When Mn6SnGeC2 in P4/mmm, #123 is calculated with DFT-PBEsol, the a-axis length is 3.793 Å, the lattice parameter c is 7.588 Å, the density is 8.289 g/cm^3 and the mean NN distance is 2.048 Å.

We ran DFT-PBEsol on Pb2FeNbO6 in Pmm2, #25 (↑↓↑↓ spin stacking of (100) planes) (remark: doubtful) and found that its energy difference E − E(FM start) is -62.06 meV per Fe atom.

We ran PBEsol+D3(BJ) on ordered In0.8Al0.2Sb in Imm2, #44 (pressurized to 0.5 GPa) and found that its volume is 32 Å3/atom.

When ordered Ge0.5Sn0.5O2 in Cmmm, #65 is calculated with PET-OMat-S (machine-learned potential), the volume is 11 Å3/atom.

When Mg4Co3Ni5 in P63/mmc, #194 is calculated with DFT-PBE, the largest single-site spin moment (m_max) is 1.430 Bohr magnetons.

When Al3B5N8 in Pmm2 (at 1 GPa) is calculated with rev-vdW-DF2, the a-axis length is 2.703 Å, the cell parameter along the b axis is 6.140 Å, the lattice parameter c is 9.700 Å, the density is 2.548 g/cm^3, the mean NN distance is 1.525 Å and the d_min(Al–first shell) is 1.695 Å.

As measured, unstrained Fe0.8Ni0.2 (alloy) has a saturation moment per atom of 2.22 μB. When Fe4Ni in Fmmm, #69 (-1% biaxial strain parallel to (001)) is calculated with DFT-PBEsol, the net magnetic moment μ is 1.9 μ_B/atom.

When Mg3Pt3As4 in P-43m, #215 is calculated with PW91 (remark: doubtful: it includes the strain energy of another functional's geometry), the formation enthalpy is -0.3 eV per atom.

When ordered Ga0.5Al0.5P in R3m, #160 (pressurized to 3 GPa) is calculated with PBEsol+SOC (remark: doubtful: the k-points may have missed a band edge, or a crossing of bands), the me* is 0.37 m₀.

When β-Pb3P2O8 in R-3m (+3% biaxial strain in the (11-20) plane, other dimensions held) is calculated with DFT (LDA) (remark: doubtful), the hole conductivity effective mass (directional harmonic mean) is 1.648 m₀.

When B5NP2As2 in R3m, #160 is calculated with PET-OMAD-S (machine-learned potential), the formation enthalpy is -0.1 eV per atom.

We ran PBE+D3(BJ) on NbWS2Se2 in P3m1 and found that its volume is 19 Å3/atom.

We ran DFT-PBE on InP2N3 in Cm, #8 and found that its lowest zone-centre optic mode frequency (negative when imaginary) is 144.1 cm^-1.

We ran DFT-PBE on ordered Sn0.75Si0.25O2 in Pmmm, #47 (+2% biaxial strain parallel to (010)) and found that its hole conductivity effective mass (directional harmonic mean) is 2.107 m₀, its energy relative to the unstrained structure is 12.80 meV/atom and its average in-plane stress (tensile positive) is 8.568 GPa.

We ran GFN1-xTB (tight binding) on ordered Sn0.25Si0.75 in P-4m2, #115 and found that its volume is 24 Å3/atom.

We ran DFT-r2SCAN on Ruddlesden–Popper Ba3Sn2O7 and found that its me* is 0.37 m₀.